Simulation summary

Task: estimate the r2SCAN result for tetragonal B2 La2 Ni1 Pd1 Rh4 [I4/mmm, no. 139] (uniaxial strain ε = +1.5% along [001]).
Answer: computed band gap E$_{g}$ 0.00 eV

Task: estimate the PBEsol result for rhombohedral Lu1 O1 P1 Zn1 [R-3m, no. 166] (remark: doubtful).
Answer: average high-frequency dielectric constant 8.849 and n$_{avg}$ (long-wavelength limit, mean over directions) 2.975

Q: What does HSE06 give for L12-ordered Pt$_{3}$Cu?
A: The density of states N(E) averaged over approximately E$_{F}$ ± 0.2 eV is 0.600 states/eV per atom.

Q: What does MACE-MPA-0 (machine-learned potential) give for Ba2AgCu [R3m] (-2% biaxial strain in the (11-20) plane)?
A: The cell volume per atom is 39.4 A^3/atom.

Task: estimate the PBEsol result for rhombohedral zirconium niobium carbide ZrNbC$_{2}$ [R3m, no. 160].
Answer: E$_{f}$ -0.53 eV per atom

Q: What does GW (G0W0@HSE06) give for tetragonal hafnium tin sulfide HfSnS$_{4}$ [I-4, no. 82]?
A: The computed minimum direct band gap is 3.498 eV.

Q: What does r2SCAN give for tetragonal intermetallic LaTi$_{2}$Ga$_{2}$ [I4/mmm, no. 139]?
A: The cell volume per atom is 21.4 A^3/atom.

Q: What does BLYP give for hexagonal potassium hafnium hydride K$_{2}$HfH$_{6}$ [P-62m, no. 189]?
A: The B$_{0}$ is 35 GPa.

Q: What does PBE0 give for trigonal Hf1 S2 Se4 Zr2 [P3m1, no. 156] (under biaxial strain of +1.5% in the (0001) plane, other dimensions fixed)?
A: The computed minimum direct band gap is 2.397 eV.

Q: What does HSE06 give for V6WSn [Pm-3]?
A: The B$_{0}$ is 205 GPa.

Task: estimate the MS1 result for trigonal barium radium palladium oxide BaRaPd$_{2}$O$_{6}$ [P3m1, no. 156].
Answer: cell volume per atom 15.7 A^3/atom

Q: What does PBEsol give for SrCaIr2Fe2Ge4 [C222]?
A: The density of states N(E) averaged over approximately E$_{F}$ ± 0.2 eV is 0.697 states/eV per atom, the spin polarization near the Fermi level is -50.72 % and the largest local spin magnetic moment μ$_{spin}$ is 0.847 Bohr magnetons.